First-principles data

Formula, Symmetry, Functional, Remark, Result
As2CdO6, P-31m, r2SCAN+rVV10, -, m_h* along the heaviest direction 1.79 mₑ; energy separation between the highest and second-highest valence bands at the VBM k-point 0.18 eV; minimum energy separation to the next conduction band for states near the CBM 2.86 eV; minimum energy spacing between the highest and second-highest valence bands near the band edge 0.00 eV; absolute CBM offset between spin channels 0.00 eV; splitting between the spin-up and spin-down valence band maxima 0.00 eV
HKSSi, P2_1/m, r2SCAN+rVV10, -, "m_h* along the heaviest direction 8.14 mₑ; m*_DOS,h 1.47 mₑ; energy separation between the highest and second-highest valence bands at the VBM k-point 1.37 eV; minimum energy spacing between the highest and second-highest valence bands near the band edge 1.21 eV"
F6Na2Pb, Immm, r2SCAN+rVV10, -, m_h* along the heaviest direction 9.52 mₑ; energy separation between the highest and second-highest valence bands at the VBM k-point 0.18 eV; minimum energy separation to the next conduction band for states near the CBM 5.00 eV; minimum energy spacing between the highest and second-highest valence bands near the band edge 0.07 eV
cristobalite-type BAsO4, I-4, r2SCAN+rVV10, -, m_h* along the heaviest direction 3.39 mₑ; energy separation between the highest and second-highest valence bands at the VBM k-point 0.30 eV; minimum energy separation to the next conduction band for states near the CBM 2.93 eV; minimum energy spacing between the highest and second-highest valence bands near the band edge 0.00 eV; absolute CBM offset between spin channels 0.00 eV; splitting between the spin-up and spin-down valence band maxima 0.00 eV
Ag2MgF4, I4/mmm, r²SCAN, -, m_h* along the heaviest direction 28.61 mₑ; energy separation between the highest and second-highest valence bands at the VBM k-point 0.08 eV; minimum energy separation to the next conduction band for states near the CBM 3.94 eV; minimum energy spacing between the highest and second-highest valence bands near the band edge 0.02 eV
BiClO2Zn, P2_1/m, r2SCAN+rVV10, -, m_h* along the heaviest direction 5.80 mₑ; energy separation between the highest and second-highest valence bands at the VBM k-point 0.51 eV; minimum energy separation to the next conduction band for states near the CBM 0.43 eV; minimum energy spacing between the highest and second-highest valence bands near the band edge 0.00 eV
Cl4In2O2Zn, C2/m, r²SCAN, -, m_h* along the heaviest direction 13.7 mₑ; energy separation between the highest and second-highest valence bands at the VBM k-point 0.64 eV; minimum energy separation to the next conduction band for states near the CBM 1.75 eV; minimum energy spacing between the highest and second-highest valence bands near the band edge 0.33 eV
corundum-type Ga2O3, -, r2SCAN+rVV10, -, m_h* along the heaviest direction 1.98 mₑ; energy separation between the highest and second-highest valence bands at the VBM k-point 0.22 eV; minimum energy separation to the next conduction band for states near the CBM 3.89 eV; minimum energy spacing between the highest and second-highest valence bands near the band edge 0.06 eV
olivine-type InLiO4Si, -, r2SCAN+rVV10, -, m_h* along the heaviest direction 29.79 mₑ; energy separation between the highest and second-highest valence bands at the VBM k-point 0.00 eV; minimum energy separation to the next conduction band for states near the CBM 1.50 eV; minimum energy spacing between the highest and second-highest valence bands near the band edge 0.00 eV; absolute CBM offset between spin channels 0.00 eV; splitting between the spin-up and spin-down valence band maxima 0.00 eV
Ag2BiCl6Na, R-3, r2SCAN+rVV10, -, m_h* along the heaviest direction 4.95 mₑ; energy separation between the highest and second-highest valence bands at the VBM k-point 0.20 eV; minimum energy separation to the next conduction band for states near the CBM 0.24 eV; minimum energy spacing between the highest and second-highest valence bands near the band edge 0.06 eV
vacancy-ordered double perovskite Br6Cs2Zr, -, r²SCAN, -, m_h* along the heaviest direction 1.69 mₑ; energy separation between the highest and second-highest valence bands at the VBM k-point 0.00 eV; minimum energy separation to the next conduction band for states near the CBM 0.00 eV; minimum energy spacing between the highest and second-highest valence bands near the band edge 0.00 eV; absolute CBM offset between spin channels 0.00 eV; splitting between the spin-up and spin-down valence band maxima 0.00 eV
Pb(IO3)2, P-3, r2SCAN+rVV10, -, m_h* along the heaviest direction 7.63 mₑ; energy separation between the highest and second-highest valence bands at the VBM k-point 0.42 eV; minimum energy separation to the next conduction band for states near the CBM 0.47 eV; minimum energy spacing between the highest and second-highest valence bands near the band edge 0.35 eV
F6ScTl, R-3, r²SCAN, -, m_h* along the heaviest direction 10.68 mₑ; energy separation between the highest and second-highest valence bands at the VBM k-point 0.14 eV; minimum energy separation to the next conduction band for states near the CBM 3.17 eV; minimum energy spacing between the highest and second-highest valence bands near the band edge 0.03 eV
scheelite-type CaO4W, -, r²SCAN, -, m_h* along the heaviest direction 19.92 mₑ; energy separation between the highest and second-highest valence bands at the VBM k-point 0.00 eV; minimum energy separation to the next conduction band for states near the CBM 0.16 eV; minimum energy spacing between the highest and second-highest valence bands near the band edge 0.00 eV
TlGaF6, P312, r²SCAN, -, m_h* along the heaviest direction 3.44 mₑ; energy separation between the highest and second-highest valence bands at the VBM k-point 0.19 eV; minimum energy separation to the next conduction band for states near the CBM 5.00 eV; minimum energy spacing between the highest and second-highest valence bands near the band edge 0.10 eV
GaMg2O6Sb, R3, r2SCAN+rVV10, -, m_h* along the heaviest direction 3.73 mₑ; energy separation between the highest and second-highest valence bands at the VBM k-point 0.17 eV; minimum energy separation to the next conduction band for states near the CBM 4.35 eV; minimum energy spacing between the highest and second-highest valence bands near the band edge 0.03 eV
alpha-quartz-type AsGaO4, -, r2SCAN+rVV10, -, m_h* along the heaviest direction 14.66 mₑ; energy separation between the highest and second-highest valence bands at the VBM k-point 0.02 eV; minimum energy separation to the next conduction band for states near the CBM 1.36 eV; minimum energy spacing between the highest and second-highest valence bands near the band edge 0.00 eV; absolute CBM offset between spin channels 0.00 eV; splitting between the spin-up and spin-down valence band maxima 0.00 eV
Cl6Na2Sn, P-31m, r2SCAN+rVV10, -, m_h* along the heaviest direction 16.96 mₑ; energy separation between the highest and second-highest valence bands at the VBM k-point 0.18 eV; minimum energy separation to the next conduction band for states near the CBM 4.12 eV; minimum energy spacing between the highest and second-highest valence bands near the band edge 0.00 eV
F6Li2Pb, P4_2/mnm, r2SCAN+rVV10, -, m_h* along the heaviest direction 4.32 mₑ; energy separation between the highest and second-highest valence bands at the VBM k-point 0.26 eV; minimum energy separation to the next conduction band for states near the CBM 0.55 eV; minimum energy spacing between the highest and second-highest valence bands near the band edge 0.06 eV; absolute CBM offset between spin channels 0.00 eV; splitting between the spin-up and spin-down valence band maxima 0.00 eV
InSnF3, R-3, r²SCAN, -, m_h* along the heaviest direction 7.59 mₑ; energy separation between the highest and second-highest valence bands at the VBM k-point 0.54 eV; minimum energy separation to the next conduction band for states near the CBM 0.70 eV; minimum energy spacing between the highest and second-highest valence bands near the band edge 0.36 eV; absolute CBM offset between spin channels 0.00 eV; splitting between the spin-up and spin-down valence band maxima 0.00 eV
LiNbO3-type MgO3Sn, -, r2SCAN+rVV10, -, m_h* along the heaviest direction 3.03 mₑ; energy separation between the highest and second-highest valence bands at the VBM k-point 0.19 eV; minimum energy separation to the next conduction band for states near the CBM 3.81 eV; minimum energy spacing between the highest and second-highest valence bands near the band edge 0.00 eV
AsClF4, P1, r2SCAN+rVV10, or more, m_h* along the heaviest direction 50 mₑ
ordered Sn0.5Si0.5O2, Cmcm, r2SCAN+rVV10, -, m_h* along the heaviest direction 3.29 mₑ; energy separation between the highest and second-highest valence bands at the VBM k-point 0.61 eV; minimum energy separation to the next conduction band for states near the CBM 3.76 eV; minimum energy spacing between the highest and second-highest valence bands near the band edge 0.36 eV
Br6Cd2Sr, Pbcn, r²SCAN, or more, m_h* along the heaviest direction 50 mₑ
Ca2CdBr6, R-3, r²SCAN, -, m_h* along the heaviest direction 5.21 mₑ; energy separation between the highest and second-highest valence bands at the VBM k-point 0.21 eV; minimum energy separation to the next conduction band for states near the CBM 1.95 eV; minimum energy spacing between the highest and second-highest valence bands near the band edge 0.09 eV; absolute CBM offset between spin channels 0.00 eV; splitting between the spin-up and spin-down valence band maxima 0.00 eV
BCdF4I, C2, r²SCAN, -, m_h* along the heaviest direction 40.07 mₑ; energy separation between the highest and second-highest valence bands at the VBM k-point 0.66 eV; minimum energy separation to the next conduction band for states near the CBM 3.16 eV; minimum energy spacing between the highest and second-highest valence bands near the band edge 0.54 eV
Bi(IO3)2Cl, C2, r²SCAN, -, m_h* along the heaviest direction 1.81 mₑ; energy separation between the highest and second-highest valence bands at the VBM k-point 0.56 eV; minimum energy separation to the next conduction band for states near the CBM 0.33 eV; minimum energy spacing between the highest and second-highest valence bands near the band edge 0.42 eV
B2HgO6Pb, R-3, r2SCAN+rVV10, -, m_h* along the heaviest direction 2.42 mₑ; energy separation between the highest and second-highest valence bands at the VBM k-point 0.78 eV; minimum energy separation to the next conduction band for states near the CBM 3.32 eV; minimum energy spacing between the highest and second-highest valence bands near the band edge 0.48 eV
O4WZn, I-4, r²SCAN, -, m_h* along the heaviest direction 32.5 mₑ; energy separation between the highest and second-highest valence bands at the VBM k-point 0.09 eV; minimum energy separation to the next conduction band for states near the CBM 0.19 eV; minimum energy spacing between the highest and second-highest valence bands near the band edge 0.00 eV